First-principles data

Calculations on the orthorhombic Cd3 Se2 Te1 (010) surface (Imm2, #44) (slab thickness = 19.8 Å) with EV93 yield an E_vac − E_CBM of 3.8 eV.
With r²SCAN, we obtain for Hf3ZrO8 (I-42m) a bulk modulus B0 of 202 GPa.
With HSE06, we obtain for nickel replacing platinum (11-fold site) in hexagonal Ge3 La1 Pt6 Si1 (P-6m2, #187) (on 1 of 18 sublattice sites) a near-Fermi-level density of states (DOS, window half-width ≈ 0.4 eV) of 0.297 states/eV per atom.
With HSE06, we obtain for Fe2Co2Ge (R-3m) (remark: doubtful: it includes the strain energy of another functional's geometry) a formation energy of -0.2 eV/atom.
Calculations on a (11-20) surface slab of As2 Mg1 Sn2 (slab thickness of about 8 Å, indexed in the ordered cell, Sn atoms nearest the surface replaced with Ge) with HSE06 yield an ionisation energy of 4.9 eV.
Calculations on hexagonal In1 Sc1 Zr1 (P6_3/mmc, #194) with PET-OMat-S (machine-learned potential) yield a formation energy of -0.3 eV/atom.
Calculations on tetragonal La1 O2 Sb1 Te1 (I4mm, #107) with TM yield a volume of 20 Å³ per atom.
With LDA, we obtain for the hexagonal LaBr3 (0001) surface (slab thickness = 15.6 Å) an E_vac − E_CBM of 3.4 eV.
Calculations on tetragonal Ni1 Pd1 Tl12 (I4/mmm, #139) with MACE-MPA-0 (machine-learned potential) yield a Voigt–Reuss–Hill shear modulus of 6.13 GPa, a Young's modulus (Voigt–Reuss–Hill average) of 17.19 GPa, a largest normal-mode wavenumber at the simulation cell's Brillouin-zone center of 101.2 cm⁻¹, an isotropic Poisson ratio (VRH) of 0.403, a polycrystalline P-wave velocity of 1.859 km s⁻¹ and a speed of sound (shear waves, polycrystal) of 0.750 km s⁻¹.
Calculations on tungsten replacing yttrium in y-Y2Si2O7 (on 1 of 8 sublattice sites) with HSE06 (remark: doubtful: two programs disagree under PBEsol) yield a largest on-site spin moment of 1.762 μ_B.
Calculations on tetragonal Ga2 Ir1 La1 Ru1 (I-4m2, #119) with MACE-MPA-0 (machine-learned potential) yield a bulk modulus B0 of 95 GPa.
Calculations on Pb substituting for Ir in IrO2 (P42/mnm) (1 in 8) with OFR2 yield a near-Fermi-level density of states (DOS, window half-width ≈ 0.4 eV) of 0.472 states/eV per atom.
With PBEsol, we obtain for the tetragonal Ge1 N2 Zn1 (110) surface (I-42d, #122) (slab thickness = 8.0 Å) a surface energy γ of 1.9 J/m².
With SCAN+rVV10, we obtain for ScTi3 (Pmmn) a near-Fermi-level density of states (DOS, window half-width ≈ 0.4 eV) of 1.151 states/eV per atom.
Calculations on a neutral arsenic interstitial in monoclinic As1 F1 Hf1 O4 (C2/m, #12) (28-site supercell) with PBEsol yield a calculated HOMO-LUMO energy gap ΔEHL of 0.497 eV.
With HISS, we obtain for N substituting for S (site 5 of 6) in HfZrPtS6 (P3m1) (1 in 24) a calculated largest gap near EF of 1.675 eV, a calculated HOMO-LUMO energy gap ΔEHL of 1.675 eV, a total magnetic moment per cell of 1 μ_B and a largest on-site spin moment of 0.830 μ_B.